DFT results

crystal	space group	system	functional	remark	result
Mo₃Si₂	P4/mbm	-	r2SCAN	-	V/N 14.2 A^3/atom
CoKTe₂	R3m	-	PBEsol	-	compression modulus 46 GPa
GaIn₅Rh₄Ru₂	I4mm	-	PBEsol	-	heat of formation -0.32 eV/atom
hexagonal GaS	-	uniaxial strain ε = -1.5% along [0001]	r2SCAN+D3(BJ)	-	strain energy E_s 0.627 meV/atom; uniaxial stress (+ tensile, − compressive) -0.420 GPa
Fe3Al	Fm-3m	-	LDA	-	wavenumber of the lowest-lying optical phonon at the Brillouin zone centre (negative if imaginary) 224.9 1/cm
Ga₂InBSb₄	R3m	-	PBEsol	without LO-TO splitting	top zone-centre optical mode 536 1/cm
NiO₂F₂	P1̄	uniaxial strain ε = -2.4% along [010]	rVV10	-	wavenumber of the lowest-lying optical phonon at the Brillouin zone centre (negative if imaginary) 148.5 1/cm
YPbO2Cl	I4mm	-	PBEsol	-	compression modulus 39 GPa
Mg4Pt3AuGa2	C2	+1% biaxial strain in the (001) plane	HSE06	-	computed band gap E_g 0.00 eV
CuGeSb	P2₁3	-	r2SCAN	-	crystal density 7.290 g cm⁻³; avg. NN distance r_NN 2.536 angstrom; cell parameter a 6.171 angstrom; average nearest-neighbor distance at the 6-coordinate Cu site 2.557 angstrom
PoTeSe₄	P2/m	-	HISS+SOC	doubtful: it includes the strain energy of another functional's geometry	energy relative to the composition-weighted average of TeSe₂ and PoSe₂ in their R3̄m forms 2.387 meV/atom
InAgAuPd	I4̄m2	-	r2SCAN-L	-	V/N 17.8 A^3/atom